compound; space group; theory; density of electronic states g(E) within roughly 0.4 eV on either side of the Fermi level [states/eV per atom]
tetragonal ordered NbW0.25Mo0.75; P4/mmm; DFT (r2SCAN); 0.683